First-principles data

Task: estimate the r2SCAN meta-GGA result for Si at the Σ11 (113)[1-10] symmetric tilt grain boundary in fcc Ir (substituting for Ir 2.3 Å from the boundary plane, one solute atom per 0.86 nm²) (remark: this method missed its lab check).
Answer: segregation energy from a substitutional site in bulk Ir (negative if bound) 0.03 eV